Pd3In (space group Pm-3m) was studied in r²SCAN, where its rms displacement along one axis at 0 K (Pd) equals 0.038 Å and its rms displacement along one axis at 0 K (In) equals 0.037 Å.
Within r²SCAN, Ta7Fe6 (space group R-3m) is found to have a rms displacement along one axis at 0 K (Ta) of 0.029 Å and a rms displacement along one axis at 0 K (Fe) of 0.038 Å.
Within r²SCAN, perovskite GdInO3 is found to have a rms displacement along one axis at 0 K (Gd) of 0.033 Å, a rms displacement along one axis at 0 K (In) of 0.032 Å and a rms displacement along one axis at 0 K (O) of 0.059 Å.
Within r2SCAN+U, LiNi(SO4)F (space group P-1) is found to have a rms displacement along one axis at 0 K (Li) of 0.092 Å, a rms displacement along one axis at 0 K (Ni) of 0.041 Å, a rms displacement along one axis at 0 K (S) of 0.041 Å, a rms displacement along one axis at 0 K (O) of 0.061 Å and a rms displacement along one axis at 0 K (F) of 0.060 Å.
Within r2SCAN+rVV10, K3BiSe3 (space group P213) is found to have a rms displacement along one axis at 0 K (K) of 0.066 Å, a rms displacement along one axis at 0 K (Bi) of 0.040 Å and a rms displacement along one axis at 0 K (Se) of 0.052 Å.
Within r²SCAN, Na5ErMo4O16 (space group I4_1/a, No. 88) is found to have a rms displacement along one axis at 0 K (Na) of 0.067 Å, a rms displacement along one axis at 0 K (Er) of 0.032 Å, a rms displacement along one axis at 0 K (Mo) of 0.037 Å and a rms displacement along one axis at 0 K (O) of 0.063 Å.
CaSn2F6 (space group C2/c, No. 15) was studied in r²SCAN, where its rms displacement along one axis at 0 K (Ca) equals 0.051 Å, its rms displacement along one axis at 0 K (Sn) equals 0.043 Å and its rms displacement along one axis at 0 K (F) equals 0.069 Å.
Within r²SCAN, Fr2TlF3 (space group Cmcm, No. 63) is found to have a rms displacement along one axis at 0 K (Fr) of 0.044 Å, a rms displacement along one axis at 0 K (Tl) of 0.043 Å and a rms displacement along one axis at 0 K (F) of 0.085 Å.